{"formula": "baddeleyite (zirconium(IV) oxide)", "case": "Al_Zr–La_Zr pair, charge -1, spin 1/2, about C1 symmetry, nucleus: O with 3 Zr at 2.05 to 2.14 Å, 4.8 Å from the atom with the most spin", "xc": "PBEsol on HSE06 geometries", "remark": "this charge is never the stable one", "¹⁷O A_iso [MHz]": -3.53, "¹⁷O dipolar hyperfine coupling T (A∥ = a_iso + 2T) [MHz]": -4.16, "¹⁷O nuclear quadrupole coupling e²Qq/h [MHz]": -0.33, "integrated spin magnetization in the atom's Voronoi volume [electrons]": 0.026}
{"formula": "tetragonal germanium(IV) oxide", "case": "Si_Ge–v_O pair, charge +1, spin 1/2, about C2v symmetry, nucleus: O with 3 Ge at 1.88 to 1.90 Å, 1.88 Å from the atom with the most spin, mean of 2 alike", "xc": "r2SCAN on HSE06 geometries", "remark": "this charge is never the stable one; in a test radical the isotropic part was over 25% off the all-electron value", "¹⁷O A_iso [MHz]": -26.3, "¹⁷O dipolar hyperfine coupling T (A∥ = a_iso + 2T) [MHz]": -4.09}
{"formula": "hafnium(IV) silicate", "sg": "I4_1/amd, tetragonal", "case": "La_Hf–H_i pair, charge +2, spin 1, about C1 symmetry, nucleus: O with 1 Si at 1.66 Å and 2 Hf at 2.19 to 2.29 Å, 2.25 Å from the atom with the most spin", "xc": "HSE", "remark": "the defect's images may have set the spin's place", "¹⁷O A_iso [MHz]": -27.0, "¹⁷O dipolar hyperfine coupling T (A∥ = a_iso + 2T) [MHz]": -28.7, "¹⁷O nuclear quadrupole coupling e²Qq/h [MHz]": 4.21, "asymmetry parameter η": 0.89, "integrated spin magnetization in the atom's Voronoi volume [electrons]": 0.343, "s-projected spin magnetization within the atom's PAW sphere [electrons]": 0.009}
{"formula": "hafnium zirconate", "sg": "Pc, monoclinic", "case": "Al_Zr–W_Hf pair, polar orthorhombic phase, Hf and Zr in alternate (001) planes, charge -1, spin 1, about C1 symmetry, nucleus: O with 1 W at 2.05 Å, 1 Al at 2.08 Å, 1 Zr at 2.11 Å and 1 Hf at 2.24 Å, 2.05 Å from the atom with the most spin", "xc": "PBEsol on HSE06 geometries", "¹⁷O A_iso [MHz]": 1.32, "¹⁷O dipolar hyperfine coupling T (A∥ = a_iso + 2T) [MHz]": 2.38, "¹⁷O nuclear quadrupole coupling e²Qq/h [MHz]": -2.41, "integrated spin magnetization in the atom's Voronoi volume [electrons]": 0.064}
{"formula": "monoclinic hafnium(IV) oxide", "sg": "P2_1/c, monoclinic", "case": "Sr_Hf–Li_i pair, charge 0, spin 1/2, about C1 symmetry, nucleus: O with 3 Hf at 2.03 to 2.13 Å, 2.77 Å from the atom with the most spin", "xc": "HSE", "remark": "this charge is never the stable one", "¹⁷O A_iso [MHz]": -3.51, "¹⁷O dipolar hyperfine coupling T (A∥ = a_iso + 2T) [MHz]": -3.29, "integrated spin magnetization in the atom's Voronoi volume [electrons]": 0.018, "s-projected spin magnetization within the atom's PAW sphere [electrons]": 0.001, "net p-electron spin within the atom's projector augmented-wave sphere [electrons]": 0.015}
{"formula": "wurtzite zinc monoxide", "sg": "P6_3mc, hexagonal", "case": "N_O–S_O pair, charge +2, spin 1/2, about C1 symmetry, nucleus: O with 4 Zn at 1.96 to 1.99 Å, 3.05 Å from the atom with the most spin", "xc": "DD-PBE0 on HSE06 geometries", "¹⁷O A_iso [MHz]": -6.80, "¹⁷O dipolar hyperfine coupling T (A∥ = a_iso + 2T) [MHz]": -4.22, "¹⁷O nuclear quadrupole coupling e²Qq/h [MHz]": -0.39, "integrated spin magnetization in the atom's Voronoi volume [electrons]": 0.024}
{"formula": "bixbyite yttrium sesquioxide", "case": "Ge_Y–Ge_Y pair, charge +1, spin 1/2, on the Y site with 6 O at a mean 2.28 Å and the Y site with 6 O at a mean 2.28 Å, about C1 symmetry, nucleus: O with 3 Y at 2.17 to 2.23 Å, 2.6 Å from the atom with the most spin", "xc": "PBEsol on HSE06 geometries", "remark": "this charge is never the stable one", "¹⁷O A_iso [MHz]": -37.1, "¹⁷O dipolar hyperfine coupling T (A∥ = a_iso + 2T) [MHz]": -10.2, "¹⁷O nuclear quadrupole coupling e²Qq/h [MHz]": -2.12, "integrated spin magnetization in the atom's Voronoi volume [electrons]": 0.083}
{"formula": "theta-Al2O3", "sg": "C2/m", "case": "Si on Al's site next to a vacancy of O, charge 0, spin 1/2, on the Al site with 4 O at a mean 1.77 Å and the O site with 3 Al at a mean 1.79 Å, about C1 symmetry, nucleus: O with 1 Si at 1.75 Å and 3 Al at 1.94 to 2.10 Å, 4.46 Å from the atom with the most spin", "xc": "HSE", "¹⁷O A_iso [MHz]": -49.1, "¹⁷O dipolar hyperfine coupling T (A∥ = a_iso + 2T) [MHz]": -5.21, "¹⁷O nuclear quadrupole coupling e²Qq/h [MHz]": -2.80, "asymmetry parameter η": 0.30, "integrated spin magnetization in the atom's Voronoi volume [electrons]": 0.036, "s-projected spin magnetization within the atom's PAW sphere [electrons]": 0.005}
{"formula": "α-quartz silicon(IV) oxide", "sg": "P3_221, trigonal", "case": "Zr_Si–Cu_i pair, charge +2, spin 1/2, about C1 symmetry, nucleus: O with 1 Si at 1.66 Å, 1 Cu at 1.88 Å and 1 Zr at 2.06 Å, 1.88 Å from the atom with the most spin", "xc": "PBEsol on HSE06 geometries", "¹⁷O A_iso [MHz]": -24.5, "¹⁷O dipolar hyperfine coupling T (A∥ = a_iso + 2T) [MHz]": -16.8, "¹⁷O nuclear quadrupole coupling e²Qq/h [MHz]": 4.52, "integrated spin magnetization in the atom's Voronoi volume [electrons]": 0.098}
{"formula": "anatase TiO2", "sg": "I41/amd", "case": "Co on Ti's site, charge +2, spin 3/2, about C1 symmetry, nucleus: O with 1 Co at 1.85 Å and 2 Ti at 1.97 Å, 1.85 Å from the atom with the most spin", "xc": "PBEsol on HSE06 geometries", "remark": "a lower, rearranged state exists; another electronic state than HSE06's", "¹⁷O A_iso [MHz]": -2.51, "¹⁷O dipolar hyperfine coupling T (A∥ = a_iso + 2T) [MHz]": 3.18, "¹⁷O nuclear quadrupole coupling e²Qq/h [MHz]": -5.22, "integrated spin magnetization in the atom's Voronoi volume [electrons]": 0.091}
{"formula": "β-gallium sesquioxide", "case": "Li_Ga–N_O pair, charge 0, spin 1/2, on the O site with 3 Ga at a mean 1.91 Å and the Ga site with 6 O at a mean 2.00 Å, about C1 symmetry, nucleus: O with 3 Ga at 1.83 to 1.94 Å, 2.83 Å from the atom with the most spin", "xc": "HSE", "¹⁷O A_iso [MHz]": -6.69, "¹⁷O dipolar hyperfine coupling T (A∥ = a_iso + 2T) [MHz]": -3.25, "¹⁷O nuclear quadrupole coupling e²Qq/h [MHz]": 6.73, "asymmetry parameter η": 0.06, "integrated spin magnetization in the atom's Voronoi volume [electrons]": 0.017, "s-projected spin magnetization within the atom's PAW sphere [electrons]": 0.001}
{"formula": "hexagonal lanthanum sesquioxide", "case": "N_O–H_i pair, charge +1, spin 1/2, on the O site with 6 La at a mean 2.73 Å, about C1 symmetry, nucleus: O with 4 La at 2.39 to 2.49 Å and 1 H at 2.41 Å, 3.02 Å from the atom with the most spin", "xc": "PBEsol on HSE06 geometries", "remark": "this charge is never the stable one; another electronic state than HSE06's", "¹⁷O A_iso [MHz]": -0.30, "¹⁷O dipolar hyperfine coupling T (A∥ = a_iso + 2T) [MHz]": -1.99, "¹⁷O nuclear quadrupole coupling e²Qq/h [MHz]": -0.45, "integrated spin magnetization in the atom's Voronoi volume [electrons]": 0.012}
{"formula": "bixbyite diindium trioxide", "sg": "Ia-3, cubic", "case": "Zn_In–Zn_In pair, charge -1, spin 1/2, on the In site with 6 O at a mean 2.18 Å and the In site with 6 O at a mean 2.19 Å, about C1 symmetry, nucleus: O with 1 Zn at 2.07 Å and 2 In at 2.25 Å, with the most spin", "xc": "PBEsol on HSE06 geometries", "remark": "this charge is never the stable one", "¹⁷O A_iso [MHz]": -21.2, "¹⁷O dipolar hyperfine coupling T (A∥ = a_iso + 2T) [MHz]": -72.7, "¹⁷O nuclear quadrupole coupling e²Qq/h [MHz]": -8.28, "integrated spin magnetization in the atom's Voronoi volume [electrons]": 0.491}
{"formula": "BN", "sg": "F-43m", "case": "O on N's site next to a vacancy of B, charge +1, spin 3/2, about C3v symmetry, nucleus: O with 3 B at 1.55 Å, part of the defect, 2.81 Å from the atom with the most spin", "xc": "DD-PBE0 on HSE06 geometries", "remark": "a state with opposed spins is lower; not HSE06's ground state", "¹⁷O A_iso [MHz]": -9.05, "¹⁷O dipolar hyperfine coupling T (A∥ = a_iso + 2T) [MHz]": -3.25, "¹⁷O nuclear quadrupole coupling e²Qq/h [MHz]": 6.29, "integrated spin magnetization in the atom's Voronoi volume [electrons]": 0.059}
{"formula": "antiferrodistortive strontium titanium trioxide", "case": "point defect Tc_Ti, charge +1, spin 1, about C1 symmetry, nucleus: O with 2 Ti at 1.87 to 2.04 Å and 2 Sr at 2.73 Å, 4.37 Å from the atom with the most spin, mean of 2 alike", "xc": "HSE", "remark": "some of the distortion may be the host's own", "¹⁷O A_iso [MHz]": -0.53, "¹⁷O dipolar hyperfine coupling T (A∥ = a_iso + 2T) [MHz]": -0.57, "¹⁷O nuclear quadrupole coupling e²Qq/h [MHz]": -0.97, "asymmetry parameter η": 0.20, "integrated spin magnetization in the atom's Voronoi volume [electrons]": 0.006, "net p-electron spin within the atom's projector augmented-wave sphere [electrons]": 0.004}
{"formula": "B1 magnesium monoxide", "case": "N_O–Na_Mg pair, charge +3, spin 1/2, about C1 symmetry, nucleus: O with 1 N at 1.37 Å and 6 Mg at 2.18 to 2.47 Å, 1.37 Å from the atom with the most spin", "xc": "PBEsol on HSE06 geometries", "¹⁷O A_iso [MHz]": -6.26, "¹⁷O dipolar hyperfine coupling T (A∥ = a_iso + 2T) [MHz]": -26.0, "¹⁷O nuclear quadrupole coupling e²Qq/h [MHz]": -11.7, "integrated spin magnetization in the atom's Voronoi volume [electrons]": 0.147}
{"formula": "InGaZnO4", "sg": "P2/m", "case": "N on O's site next to W on In's site, Ga and Zn ordered in rows, charge +1, spin 1/2, on the In site with 6 O at a mean 2.19 Å and the O site with 1 Ga and 3 In at a mean 2.15 Å, about Cs symmetry, nucleus: O with 1 W at 2.02 Å, 1 Zn at 2.04 Å and 2 In at 2.22 to 2.23 Å, 2.02 Å from the atom with the most spin, mean of 2 alike", "xc": "r2SCAN on HSE06 geometries", "remark": "sensitive to the k-mesh; in a test radical the isotropic part was over 25% off the all-electron value", "¹⁷O A_iso [MHz]": -9.54, "¹⁷O dipolar hyperfine coupling T (A∥ = a_iso + 2T) [MHz]": -3.75}